Calculated properties

We ran RPBE//rev-vdW-DF2 on Ru(acac)2(CO)2* ⟶ Ru(CH3C(O)CHC(CH2)O)(acac)(CO)2* + H* over Ru(10-15) at a precoverage of 5.9 O nm⁻² (1.69 nm² cell, acac: acetylacetonate) (remark: the layer rearranges into a higher form than its reference, and a lower one may exist; the search may have missed a lower arrangement of the layer) and found that its ETS − E(gas-phase reactant) is 3.02 eV. When the reaction CH3OH* → CH2OH* + H* on Mo(321) precovered with 9.0 CO per nm² (1.11 nm² cell) is calculated with optB88-vdW//rev-vdW-DF2 (remark: the same calculation in rev-vdW-DF2 missed its lab check on clean surfaces' barriers; the layer has a lower arrangement that the search missed; the search may have missed a lower arrangement of the layer; any barrier to entering the layer is left out), the ETS − E(gas-phase reactant) is 0.25 eV.